Computed values

When one impact of a neutral 50 eV Ar atom on α-cristobalite SiO$_{2}$(101) with 4.9 single silanols per nm² (incident along the normal, aimed at a point 0.1 Å from the highest Si atom, on a line that passes 0.87 Å from O at the top and 1.68 Å from H 0.1 Å above the top, slab at 0 K, depths below the host's highest atom, negative above it) is calculated with r²SCAN molecular dynamics (remark: one trajectory, not a mean), the kinetic energy carried by the projectile 0.8 fs into the trajectory is 50.00 eV, the kinetic energy carried by the projectile 5 fs into the trajectory is 49.83 eV, the kinetic energy carried by the projectile 9.2 fs into the trajectory is 48.29 eV, the kinetic energy carried by the projectile 13.4 fs into the trajectory is 40.63 eV, the kinetic energy carried by the projectile 19 fs into the trajectory is 27.40 eV and the kinetic energy carried by the projectile 25.6 fs into the trajectory is 15.98 eV.